Computed values

PET-MAD-S 1.6+D3(BJ) (machine-learned potential) predicts that orthorhombic MoS$_8$W$_3$ in Imm2 ([100] axis strained by -3%, remaining dimensions unchanged) has a strain-induced change in total energy of 13.20 meV atom⁻¹ and a stress along the uniaxial loading direction (positive for tension) of -8.043 GPa.

SevenNet-0 (machine-learned potential) predicts that monoclinic Mg$_2$O$_7$Zn$_5$ in Cm has a ΔE$_f$ of -1.81 eV per atom.

PBE+D3(BJ) gives trigonal Mo$_3$S$_7$TeW in P3m1 (ε$_{biax}$ = +2% in the (0001) plane, all other strains zero) (remark: doubtful: the gap is so narrow that the bands may be crossed or inverted) a calculated min. direct gap of 0.881 eV.

DFT-PBEsol predicts that AlWMo in I4mm has a Debye temperature derived from elastic moduli of 399.6 K.